Compound  Space group  Case  Method  Remark  Result
WCo3Ni4  I4/mmm, no. 139  Pd substituting for Co (next to 4 Co and 8 Ni), substitution level 1/12  vdW-DF2  -  electronic density of states near the Fermi level (within about 0.4 eV) 1.162 states/eV per atom; spin polarization P close to the Fermi level -29.38 %; total magnetic moment per cell 14.69 Bohr magnetons; largest local magnetic moment (spin contribution) 1.623 Bohr magnetons
2H-niobium(IV) selenide  P63/mmc, no. 194  Mo substituting for Nb, substitution level 1/8  r2SCAN+rVV10  -  electronic density of states near the Fermi level (within about 0.4 eV) 0.633 states/eV per atom
Sr2CaCu2  P4/mbm, no. 127  La substituting for Ca, substitution level 1/6  DFT (PBEsol)  -  energy of substitution 0.35 eV
ordered GaP0.6As0.4  Imm2, no. 44  (100) face, slab thickness = 7.8 Å  r2SCAN+D4  -  VBM depth below vacuum 5.44 eV
MoN  P63/mmc  Pt substituting for Mo (site 2 of 2), 1 in 16  DFT (PBEsol)  -  electronic density of states near the Fermi level (within about 0.4 eV) 0.429 states/eV per atom
Ti5Ge3N  P63/mcm  neutral O interstitial, 36-atom cell, from the pure elements  DFT (PBEsol)  -  E_form -1.42 eV
Mo4S3Se2Te3  Pm  -  GW (G₀W₀@r2SCAN)  -  calculated maximum bandgap in the neighbourhood of the Fermi energy 1.111 eV; calculated energy gap between occupied and unoccupied states 1.111 eV
Ca3MgO4  P4/mmm, no. 123  -  B3LYP  -  calculated maximum bandgap in the neighbourhood of the Fermi energy 5.852 eV; calculated energy gap between occupied and unoccupied states 5.852 eV
Nb5Ru6Pt  C2/m  Zr substituting for Nb (site 3 of 3), 1 in 10  DFT (PBEsol)  -  electronic density of states near the Fermi level (within about 0.4 eV) 0.719 states/eV per atom
BaPdCuSb2  P4/nmm, no. 129  (100) face, slab thickness = 9.3 Å  DFT-LDA  doubtful: it includes the strain energy of another functional's geometry  E_surf 0.85 J m-2
FeSeS  P21/c, no. 14  (010) face, slab thickness = 5.5 Å  TASK  -  calculated electronic band gap 0.59 eV
Zr3S4Se2  P-3m1, no. 164  vanadium substituting for Zr (next to 6 S), x_V = 16.7%  r2SCAN+D3(BJ)  -  total magnetic moment per cell 1 Bohr magnetons; largest local magnetic moment (spin contribution) 1.531 Bohr magnetons
RhCo  -  thin (110)-oriented layer, ~9 Å thick ({100} of the parent cubic lattice)  DFT (PBEsol)  -  lattice parameter a 3.545 angstrom; lattice parameter b 3.679 angstrom; average distance from each atom to its closest neighbor 2.505 angstrom; thickness between the outermost atoms 7.433 angstrom
CaLa3Pt2  Pmc21  (110) surface, 13.0 Å film  vdW-DF-cx  -  work function φ 1.58 eV
TaSn4S5Se5  Cm, no. 8  ultrathin sheet, 2-layer-thick film  r2SCAN+D3(BJ)  -  cleaving energy 0.32 J m-2
Cu3Zn  I4/mmm, no. 139  Li substituting for Zn, substitution level 1/9  r2SCAN meta-GGA  -  lattice parameter a 3.625 angstrom; unit-cell parameter c 7.228 angstrom; ⟨d⟩ from the doped site to its 12 NNs 2.560 angstrom; relative change in mean atomic volume -0.304 %